* UPtSn (space group P-62m): mBEEF mean density of states in a window of roughly ±0.2 eV centred on EF 0.813 states/eV per atom, spin polarization near the Fermi level 53.19 %, highest spin magnetic moment among all atomic sites 2.616 μB
* Mg3Pd4Ga2 (space group P-3m1), +2.4% biaxial strain parallel to (0001), zero out-of-plane strain: optB86b-vdW (remark: doubtful) mean density of states in a window of roughly ±0.2 eV centred on EF 0.376 states/eV per atom
* La4SbP2Te (space group P2/m): MS0 mean density of states in a window of roughly ±0.2 eV centred on EF 0.309 states/eV per atom
* ordered Mg0.25Cd0.75O (space group Pmmm), (001)-plane biaxial strain: -1.5%: DFT-PBEsol mean density of states in a window of roughly ±0.2 eV centred on EF 0.075 states/eV per atom, energy difference ΔE with respect to the unstrained lattice 4.084 meV/atom, half-trace of the in-plane stress tensor (compression negative) -3.430 GPa
* Ge3Si4C3 (space group Cm): PBEsol+D3(BJ) (remark: doubtful: the k-mesh, or the interpolation on it, may be too coarse) mean density of states in a window of roughly ±0.2 eV centred on EF 0.098 states/eV per atom
* Pd7Al (space group P-1): DFT-r2SCAN mean density of states in a window of roughly ±0.2 eV centred on EF 1.151 states/eV per atom
* ordered Ge0.5Sn2.5C (space group Pm): BEEF-vdW (remark: doubtful: the k-mesh, or the interpolation on it, may be too coarse) mean density of states in a window of roughly ±0.2 eV centred on EF 0.441 states/eV per atom
* CoPd3Sn4 (space group P-3m1), using the CoCu3Sn4 cell parameters: r2SCAN+rVV10 mean density of states in a window of roughly ±0.2 eV centred on EF 0.422 states/eV per atom
* Ta2W3Ti2 (space group R-3m), using the Ta2W3Mo2 cell parameters: SCAN mean density of states in a window of roughly ±0.2 eV centred on EF 1.143 states/eV per atom
* Ba2DyBiO6 (space group Fm-3m), at 6 GPa: DFT-PBEsol (remark: doubtful: the average over energy may be far from the value at the Fermi level itself, and can even change the other way) mean density of states in a window of roughly ±0.2 eV centred on EF 0.353 states/eV per atom
* Ni2AuSn4 (space group R-3m), (11-20)-plane biaxial strain: +2.4%: DFT-r2SCAN mean density of states in a window of roughly ±0.2 eV centred on EF 0.382 states/eV per atom, energy difference ΔE with respect to the unstrained lattice 11.31 meV/atom, half-trace of the in-plane stress tensor (compression negative) 3.594 GPa
* TiNb5NiPt (space group Pmm2), (100)-plane biaxial strain: +0.75%: DFT-r2SCAN mean density of states in a window of roughly ±0.2 eV centred on EF 0.774 states/eV per atom, energy difference ΔE with respect to the unstrained lattice 2.334 meV/atom, half-trace of the in-plane stress tensor (compression negative) 3.000 GPa
* Ti2NbSb (space group P4/mmm): MS-B86bl mean density of states in a window of roughly ±0.2 eV centred on EF 0.796 states/eV per atom, mean magnitude of the group velocity on the Fermi surface 3.173 10⁵ m/s
* Nb3MoN3 (space group Immm): DFT-r2SCAN mean density of states in a window of roughly ±0.2 eV centred on EF 0.329 states/eV per atom
* Ca3Y (space group Cmmm), at 6 GPa: optB88-vdW mean density of states in a window of roughly ±0.2 eV centred on EF 1.530 states/eV per atom, mean magnitude of the group velocity on the Fermi surface 1.648 10⁵ m/s
* ScAsRu2O6 (space group C2/m): DFT-PBEsol mean density of states in a window of roughly ±0.2 eV centred on EF 0.564 states/eV per atom
* GePtS2Te2 (space group P-3m1): DFT-HSE06 mean density of states in a window of roughly ±0.2 eV centred on EF 0.414 states/eV per atom
* RhNi7 (space group Fm-3m): DFT-HSE06 mean density of states in a window of roughly ±0.2 eV centred on EF 0.368 states/eV per atom, spin polarization near the Fermi level -26.81 %, highest spin magnetic moment among all atomic sites 1.153 μB
* SrMoS3 (space group Pm-3m), at 6 GPa: DFT (LDA) mean density of states in a window of roughly ±0.2 eV centred on EF 0.456 states/eV per atom
* MgLa2Co2 (space group Cmmm), uniaxial strain ∥ [001]: -1.2%: DFT-PBEsol mean density of states in a window of roughly ±0.2 eV centred on EF 1.220 states/eV per atom, spin polarization near the Fermi level -32.01 %, highest spin magnetic moment among all atomic sites 0.811 μB, energy difference ΔE with respect to the unstrained lattice 0.666 meV/atom, applied uniaxial stress (σ > 0 for tension) -0.475 GPa
* CaLaGa4 (space group F-43m): DFT-r2SCAN mean density of states in a window of roughly ±0.2 eV centred on EF 0.533 states/eV per atom
* CsRbIrCl4Br2 (space group I-4m2), +2.4% biaxial strain in the (001) plane: GAM (remark: doubtful: the average over energy may be far from the value at the Fermi level itself, and can even change the other way) mean density of states in a window of roughly ±0.2 eV centred on EF 0.747 states/eV per atom
* LaWO4 (space group Cmmm): r2SCAN-L mean density of states in a window of roughly ±0.2 eV centred on EF 0.419 states/eV per atom
* Ir2Ni (space group P-3m1), +0.75% biaxial strain in the (11-20) plane: N12 mean density of states in a window of roughly ±0.2 eV centred on EF 1.321 states/eV per atom, mean magnitude of the group velocity on the Fermi surface 3.866 10⁵ m/s, energy difference ΔE with respect to the unstrained lattice 2.652 meV/atom, half-trace of the in-plane stress tensor (compression negative) 4.476 GPa